Q: What does r2SCAN+rVV10 give for one He atom in silicon-rich a-SiN:H ([H] = 13 at.%, cell composition Si52N56H16) (at one cell's bottleneck, in a ring of 5 Si and 5 N atoms, centred 1.08 Å from the nearest atom of the undisturbed glass, closest contact He to H 1.72 Å) (remark: not checked against measurements; the glass is a bond-switching model)?
A: The bottleneck energy of the easiest permeation path through the glass, relative to the permeant in vacuum is 1.70 eV, the bottleneck energy of the easiest diffusion path through the glass, relative to the most stable site is 1.70 eV and the zero-point energy correction to the permeation barrier is 0.08 eV.

Task: estimate the r2SCAN+rVV10 result for one Ar atom in SnO2 glass (bottleneck geometry for a single cell: centre to nearest atom of the empty glass 1.53 Å, shortest guest–glass separation Ar···O 2.51 Å) (remark: not checked against measurements; a learned potential made the glass; bonds of the glass change; what the saddle joins is unconfirmed; a lower path may be missing; the top is approximate, as no saddle converged).
Answer: bottleneck energy of the easiest permeation path through the glass, relative to the permeant in vacuum 5.36 eV, bottleneck energy of the easiest diffusion path through the glass, relative to the most stable site 3.22 eV and zero-point energy correction to the permeation barrier 0.03 eV

Task: estimate the PBE0-D3(BJ) on r2SCAN+rVV10 geometries result for one triplet O2 molecule in Sc2O3 glass (diffusion bottleneck in a single cell, its center 1.96 Å from the closest atom of the guest-free glass, closest contact d(O···O) = 2.02 Å) (remark: not checked against measurements; a learned potential made the glass; bonds of the glass change; the search can miss sites where the gas takes an electron or reacts; for the intact gas, which may also react with the glass; the gas is partly an ion, which semilocal DFT favours; some of the gas's spin passes to the glass; a lower path may be missing).
Answer: bottleneck energy of the easiest permeation path through the glass, relative to the permeant in vacuum 4.72 eV and bottleneck energy of the easiest diffusion path through the glass, relative to the most stable site 2.82 eV

Q: What does r2SCAN on r2SCAN+rVV10 geometries give for one Ar atom in GeO2 glass (at one cell's bottleneck, in a ring of 7 Ge and 7 O atoms, centred 2.36 Å from the nearest atom of the undisturbed glass, closest contact Ar to O 2.77 Å) (remark: not checked against measurements; a learned potential made the glass)?
A: The bottleneck energy of the easiest permeation path through the glass, relative to the permeant in vacuum is 0.78 eV and the bottleneck energy of the easiest diffusion path through the glass, relative to the most stable site is 0.84 eV.

Q: What does rev-vdW-DF2 on r2SCAN+rVV10 geometries give for one Xe atom in amorphous TiSi2O6 (at one cell's bottleneck, in a ring of 4 Ti, 4 Si and 8 O atoms, centred 1.49 Å from the nearest atom of the undisturbed glass, closest contact Xe to O 2.76 Å) (remark: not checked against measurements; a learned potential made the glass; bonds of the glass change)?
A: The bottleneck energy of the easiest permeation path through the glass, relative to the permeant in vacuum is 2.97 eV.

Task: estimate the r2SCAN+rVV10 result for one Ne atom in La2Si2O7 glass (at one cell's bottleneck, in a ring of 3 La, 1 Si and 4 O atoms, centred 1.3 Å from the nearest atom of the undisturbed glass, closest contact Ne to O 2.42 Å) (remark: not checked against measurements; a learned potential made the glass; bonds of the glass change).
Answer: bottleneck energy of the easiest permeation path through the glass, relative to the permeant in vacuum 1.37 eV and zero-point energy correction to the permeation barrier 0.03 eV

Q: What does PBE0-D3(BJ) on r2SCAN+rVV10 geometries give for one HF molecule in glassy SiO_x at x = 1.75 (Si40O70 structural model) (at one cell's bottleneck, in a ring of 10 Si and 9 O atoms, centred 1.97 Å from the nearest atom of the undisturbed glass, closest contact H to O 1.49 Å) (remark: not checked against measurements; the glass is a bond-switching model)?
A: The bottleneck energy of the easiest permeation path through the glass, relative to the permeant in vacuum is 0.20 eV and the bottleneck energy of the easiest diffusion path through the glass, relative to the most stable site is 0.57 eV.

Q: What does r2SCAN+rVV10 give for one N2 molecule in ZrSiO4 glass (remark: not checked against measurements; a learned potential made the glass; in some cells what the saddle joins is unconfirmed, or the barrier is only a lower bound for its path)?
A: The overall permeation barrier along the optimal minimum-energy path (MEP) through the glass, referenced to the isolated gas species (5-cell median) is 2.15 eV, the activation energy for permeation with ZPE correction (peak of the most favourable route through the glass, measured from the free gas, median across 5 cells) is 2.23 eV, the diffusion energy barrier ΔE_diff (top of the easiest pathway through the glass, with the lowest-energy site as zero), median value for 5 cells is 2.18 eV and the diffusion barrier height ΔE‡ + ΔZPE (highest point of the easiest path through the glass minus the lowest site, median of 5 cells) is 2.19 eV.

Q: What does r2SCAN on r2SCAN+rVV10 geometries give for one Ar atom in As2Se3 glass (remark: not checked against measurements; a learned potential made the glass; in some cells one of the path's saddles is unconfirmed, so the barrier may be too low, or a lower path may be missing, or the top is approximate, as no saddle converged)?
A: The overall permeation barrier along the optimal minimum-energy path (MEP) through the glass, referenced to the isolated gas species (5-cell median) is 1.22 eV and the diffusion energy barrier ΔE_diff (top of the easiest pathway through the glass, with the lowest-energy site as zero), median value for 5 cells is 1.07 eV.

Task: estimate the PBE0-D3(BJ) on r2SCAN+rVV10 geometries result for one Xe atom in amorphous SiC:H dielectric whose H atomic fraction is 42% (represented by Si40C44H60) (at one cell's bottleneck, in a ring of 9 Si and 9 C atoms, centred 1.31 Å from the nearest atom of the undisturbed glass, closest contact Xe to H 2.27 Å) (remark: not checked against measurements; the glass is a bond-switching model).
Answer: bottleneck energy of the easiest permeation path through the glass, relative to the permeant in vacuum 3.33 eV and bottleneck energy of the easiest diffusion path through the glass, relative to the most stable site 3.80 eV

Q: What does rev-vdW-DF2 on r2SCAN+rVV10 geometries give for one He atom in amorphous Ta3N5 (at one cell's bottleneck, in a ring of 5 Ta and 5 N atoms, centred 1.65 Å from the nearest atom of the undisturbed glass, closest contact He to Ta 2.02 Å) (remark: not checked against measurements; a learned potential made the glass; bonds of the glass change)?
A: The bottleneck energy of the easiest permeation path through the glass, relative to the permeant in vacuum is 1.88 eV and the bottleneck energy of the easiest diffusion path through the glass, relative to the most stable site is 1.73 eV.

Task: estimate the r2SCAN+rVV10 result for one Cl2 molecule in GeS2 glass (bottleneck geometry for a single cell: centre to nearest atom of the empty glass 2.29 Å, shortest guest–glass separation Cl···S 2.82 Å) (remark: not checked against measurements; a learned potential made the glass; for the intact gas, which may also react with the glass).
Answer: bottleneck energy of the easiest permeation path through the glass, relative to the permeant in vacuum 1.01 eV, bottleneck energy of the easiest diffusion path through the glass, relative to the most stable site 1.58 eV and zero-point energy correction to the permeation barrier 0.03 eV

Task: estimate the r2SCAN on r2SCAN+rVV10 geometries result for one He atom in In2O3 glass (at one cell's bottleneck, in a ring of 4 In and 4 O atoms, centred 1.41 Å from the nearest atom of the undisturbed glass, closest contact He to In 2.17 Å) (remark: not checked against measurements; a learned potential made the glass; bonds of the glass change).
Answer: bottleneck energy of the easiest permeation path through the glass, relative to the permeant in vacuum 1.45 eV and bottleneck energy of the easiest diffusion path through the glass, relative to the most stable site 1.20 eV

Task: estimate the r2SCAN on r2SCAN+rVV10 geometries result for one N2 molecule in Na2Si2O5 glass (at one cell's bottleneck, in a ring of 2 Na, 3 Si and 5 O atoms, centred 1.27 Å from the nearest atom of the undisturbed glass, closest contact N to Na 2.46 Å) (remark: not checked against measurements; a learned potential made the glass; bonds of the glass change; a lower path may be missing).
Answer: bottleneck energy of the easiest permeation path through the glass, relative to the permeant in vacuum 1.74 eV and bottleneck energy of the easiest diffusion path through the glass, relative to the most stable site 1.30 eV

Task: estimate the rev-vdW-DF2 on r2SCAN+rVV10 geometries result for one N2 molecule in MgAl2O4 glass (at one cell's bottleneck, in a ring of 4 Al, 1 Mg and 5 O atoms, centred 1.09 Å from the nearest atom of the undisturbed glass, closest contact N to Mg 2.26 Å) (remark: not checked against measurements; a learned potential made the glass; bonds of the glass change; a lower path may be missing).
Answer: bottleneck energy of the easiest permeation path through the glass, relative to the permeant in vacuum 4.51 eV and bottleneck energy of the easiest diffusion path through the glass, relative to the most stable site 2.50 eV

Q: What does r2SCAN on r2SCAN+rVV10 geometries give for one Cl2 molecule in organosilica glass (SiCOH) with equimolar CH3 and Si (model composition Si22C22O33H66) (bottleneck geometry for a single cell: centre to nearest atom of the empty glass 2.22 Å, shortest guest–glass separation Cl···H 2.73 Å) (remark: not checked against measurements; the glass is a bond-switching model; for the intact gas, which may also react with the glass; what the saddle joins is unconfirmed; the barrier is only a lower bound for its path; a lower path may be missing)?
A: The bottleneck energy of the easiest permeation path through the glass, relative to the permeant in vacuum is 0.43 eV and the bottleneck energy of the easiest diffusion path through the glass, relative to the most stable site is 0.41 eV.